Computed values

| compound | space group | system | theory | remark | isotropic hyperfine coupling constant of ¹⁷⁷Hf [MHz] | ¹⁷⁷Hf anisotropic hyperfine parameter b (A∥ = a + 2b) [MHz] |
|---|---|---|---|---|---|---|
| HfO2 | Pca21 | Sc on Hf's site next to Si on Hf's site, charge -2, spin 1/2, about C1 symmetry, nucleus: Hf with 7 O at 2.09 to 2.23 Å, 3.32 Å from the atom with the most spin | PBEsol on HSE06 geometries | the electron may be partly the host's own; the isotropic part lacks core polarization | 10.1 | 0.73 |